DFT-HSE06 run on α-nickel molybdate, gold replacing molybdenum (Au_{Mo}) (site 2 of 2), substitution level 1/4 finished: length of lattice vector a = 9.309 Å, lattice parameter b = 8.748 Å, unit-cell parameter c = 7.671 Å, mean dopant–neighbour distance over the 4 closest atoms = 2.244 Å, ΔV/V (per-atom volumes) = -1.522 %
DFT-r2SCAN run on HfZrNb2N4 [P-6m2] finished: length of lattice vector a = 3.049 Å, unit-cell parameter c = 11.13 Å